Calculated properties

| crystal | system | theory | remark | kinetic energy left in the outward centre-of-mass motion of HfF2O once free of the surface, estimated for a recoil of 22.4 eV [eV] | kinetic energy left in the outward centre-of-mass motion of HfF2O once free of the surface, estimated for a recoil of 29.37 eV [eV] |
|---|---|---|---|---|---|
| amorphous HfO2 after 10.0 per nm² O-to-2 F replacements on the bare surface | recoil ejection of HfF from the surface, HfF with its bridging ligands kicked collectively along the outward normal, 5 Hf–O + 2 Hf–F + 1 F–Hf bonds to the surface, Hf depth 3.97 Å below the top atom, cell area 1.19 nm², 0 K | r²SCAN molecular dynamics | not checked against measurements; a learned potential made the glass | 2.61 | 8.10 |